When ZnSnO2 (P4/nmm) is calculated with r²SCAN+D3(BJ), the electron effective mass is 0.38 m_e.

When MgLaScO4 (I4mm) is calculated with SCAN, the volume is 12.2 Å³/atom.

We ran GGA-PBEsol on LiBiO3 (R-3c) (at 2 GPa) and found that its change in volume is -1.665 %.

When PdNi3Ge2Si2 (Pm) is calculated with GGA-PBEsol, the formation energy is -0.47 eV/atom.

We ran r²SCAN0 on Cu3TaTe3Se (R3m) (-2.4% biaxial strain in the (10-10) plane) and found that its calculated band gap is 2.40 eV.

When ordered Ta0.5Nb1.5CN (C2/m) (+3% biaxial strain in the (100) plane) is calculated with SevenNet-0 (machine-learned potential), the energy relative to the unstrained cell is 19.91 meV/atom and the mean in-plane stress, positive in tension is 9.508 GPa.

When MgPt4Sn (F-43m) is calculated with GGA-PBEsol, the density of states within about 0.2 eV of the Fermi level is 0.690 states/eV per atom.

When ZrSiTe (P4/nmm) (+1% biaxial strain in the (100) plane) is calculated with PBE+D3(BJ), the energy relative to the unstrained cell is 2.155 meV/atom and the mean in-plane stress, positive in tension is 1.675 GPa.

We ran GGA-PBEsol on YScGaN3 (Cm) and found that its mean distance from the Ga site to its 6 nearest neighbours is 2.251 Å.

When TiTa2Al9 (Fmmm) (+1.5% biaxial strain in the (001) plane) is calculated with GGA-PBEsol, the volume is 16.0 Å³/atom.

Experiment gives CaO (Fm-3m) at ambient pressure a melting point of 3172 K. We ran r²SCAN on B1 CaO (at 12 GPa) and found that its melting point is 4008 K.

We ran SevenNet-l3i5 (machine-learned potential) on ordered InP0.25Sb0.75 (P-4m2) and found that its volume is 34.0 Å³/atom.

We ran GGA-PBE on CoNiPI (P3m1) and found that its formation energy is 0.01 eV/atom.

When a sheet of W2SeTe3 (+1.5% uniaxial strain in its plane, at right angles to a shortest lattice vector) is calculated with GGA-PBE (remark: without LO-TO splitting), the highest zone-center phonon is 259 cm-1.

We ran GGA-PBEsol on CaZnTe2 (R-3m) (remark: doubtful: the gap is so narrow that the bands may be inverted) and found that its electron effective mass is 0.24 m_e.

We ran GGA-PBE on ordered NiSe0.5S0.5 (P-6m2) (+3.6% shear strain between [1-100] and [0001]) and found that its mean Fermi velocity is 3.667 10⁵ m/s, its energy relative to the unstrained cell is 0.029 meV/atom and its shear stress is 0.087 GPa.

When NaLaZr2O6 (Cmmm) is calculated with GGA-PBE (remark: doubtful), the formation energy is -3.13 eV/atom.

We ran rev-vdW-DF2 on VSn2S6 (P-3m1) (at 2 GPa) and found that its lattice constant a is 3.543 Å, its lattice constant c is 16.59 Å, its density is 4.425 g/cm³, its mean distance to the nearest neighbour is 2.508 Å, its shortest distance from Sn to its first shell of neighbours is 2.550 Å and its longest distance from Sn to its first shell of neighbours is 2.551 Å.

We ran GGA-PBE on B2 ScRu and found that its density of states within about 0.2 eV of the Fermi level is 0.939 states/eV per atom and its mean Fermi velocity is 5.127 10⁵ m/s.

When ordered TiS1.5Se0.5 (P3m1) is calculated with rev-vdW-DF2, the density is 3.756 g/cm³, the mean distance to the nearest neighbour is 2.441 Å, the lattice constant a is 3.418 Å, the lattice constant c is 11.83 Å and the mean distance from the Ti site to its 6 nearest neighbours is 2.455 Å.

When Ba8As4OH2 (I4/mmm) is calculated with HSE03, the calculated smallest direct gap is 1.040 eV.

When YOCl (P4/nmm) is calculated with HSE06@PBE, the calculated band gap is 6.44 eV.

We ran r²SCAN on B2NP (P-6m2) and found that its hole mass (harmonic mean over directions) is 0.129 m_e.

We ran MACE-MPA-0 (machine-learned potential) on CaBe2Ge2-type SrPt2As2 (+1.5% biaxial strain in the (001) plane) and found that its energy relative to the unstrained cell is 2.599 meV/atom and its mean in-plane stress, positive in tension is 1.343 GPa.

We ran GGA-PBE on Nb3AsP2 (Imm2) (+2% uniaxial strain along [100], other dimensions held) and found that its energy relative to the unstrained cell is 5.902 meV/atom and its uniaxial stress, positive in tension is 5.908 GPa.

When ordered Si0.5Ge0.5 (P3m1) is calculated with GFN1-xTB (tight binding), the shear modulus (Hill average) is 39.93 GPa, the Young's modulus (Hill average) is 102.2 GPa, the elastic constant C11 is 136.8 GPa, the elastic constant C12 is 51.55 GPa and the elastic constant C13 is 43.95 GPa.

When InBAsSb (R3m) is calculated with PET-MAD-S 1.6 (machine-learned potential), the bulk modulus is 66 GPa.

When MoSSe (Cm) (+0.5% biaxial strain in the (100) plane) is calculated with PBE+D3(BJ) (remark: doubtful), the electron effective mass is 0.62 m_e.

When KLaHf2O6 (P4/mmm) is calculated with vdW-DF, the calculated smallest direct gap is 3.754 eV.

When CsPbClBr2 (P4/mmm) (-3% uniaxial strain along [100]) is calculated with GGA-PBE, the lattice constant c is 12.08 Å, the density is 4.374 g/cm³, the mean distance to the nearest neighbour is 3.142 Å, the shortest distance from Br to its first shell of neighbours is 2.850 Å, the longest distance from Br to its first shell of neighbours is 3.041 Å and the mean transverse strain is 0.433 %.

When Pb2NiWO6 (I4/m) is calculated with mBJ, the magnetic moment is 0.20 μB/atom.

When ordered MgS0.5Se0.25Te0.25 (Imma) (Imma order with 62% unlike pairs) is calculated with LAK, the electron effective mass is 0.29 m_e.